Calculated properties

| crystal | space group | system | theory | remark | result |
|---|---|---|---|---|---|
| Fe12V5O26(PO4) | C2 | - | r2SCAN+U | - | formation energy -1.96 eV/atom |
| NbMn2 | P63/mmc | - | PBEsol | - | density 8.83 g/cm³; energy above competing phases -71 meV/atom; states at Fermi level 1.55 per eV per atom |
| SrTl2 | P63/mmc | - | the RPA on formation and cohesion (on r2SCAN's orbitals) | - | formation energy by the RPA -0.35 eV per atom; cohesive energy by the RPA 2.34 eV per atom |
| NbNiC | Pmma | - | r²SCAN | the magnetic order is undecided | largest atomic moment 0.83 μB; magnetisation 0.16 T; size of the spin polarisation at Fermi level 37 %; lead of parallel spins over the best other order 1 meV per magnetic atom |
| Ca4P2Se | Pnma | - | r²SCAN | - | density 2.73 g/cm³; energy above competing phases 19 meV/atom; cohesive energy 4.12 eV/atom |
| Zr9CoPd9Pb8Bi | Imm2 | (031) facet | PBEsol | - | surface energy 1.59 J/m2 |
| TiSi7C8 | P3m1 | - | HSE06 | - | magnetic moment 0.00 μB/atom |
| Be2GeON2 | Cc | - | r²SCAN | - | theoretical least direct gap 4.56 eV |
| CsMg(BF4)3 | R-3 | (0001) facet | r²SCAN | - | surface energy 0.13 J/m2 |
| FeRhPd6 | Fm-3m | double counting: fixed, bands: r2scan, kelvin: 600 | r2SCAN+DMFT at 600 K with a fixed double counting, paramagnetic | - | paramagnet's gap by DMFT 0.0 eV; paramagnet's largest lasting local moment along one axis by DMFT 3.14 μB; largest instantaneous local moment along one axis by DMFT 3.24 μB |
| ZrMn3Rh4Ga2 | R-3m | - | r²SCAN | - | largest atomic moment 3.94 μB; magnetisation 0.43 T; size of the spin polarisation at Fermi level 48 %; lead of parallel spins over the best other order -61 meV per magnetic atom |
| BiInSe2 | R-3m | (10-14) facet | r2SCAN+rVV10 | - | surface energy 0.38 J/m2 |
| Fe3Co2Si3 | I-42d | - | r²SCAN | - | density 7.29 g/cm³; energy above competing phases 51 meV/atom; cohesive energy 4.99 eV/atom; states at Fermi level 0.32 per eV per atom |
| Ni3Pd2Cu | P4/mmm | double counting: fixed, bands: pbesol, kelvin: 600 | PBEsol+DMFT at 600 K with a fixed double counting | - | magnetic ions' share of the states at the poorer edge of the gap by DMFT, taken as 0 if there is no gap or a wide band sets it 0.00 % |
| SrGdMnGaO6 | P21 | (001) surface | r2SCAN+U | - | surface energy 1.29 J/m2 |
| Hg2ZnO3 | P21 | - | r2SCAN+rVV10 | - | magnetic moment 0.00 μB/atom |